the gas-phase dissociative ionization e⁻ + MoCl2(OEt) → MoCl2 + OEt⁺ (rearranged) + 2 e⁻ by ωB97M-V//ωB97X-D3(BJ) (remark: not checked against measurements) -> thermochemical threshold energy at 0 K 10.09 eV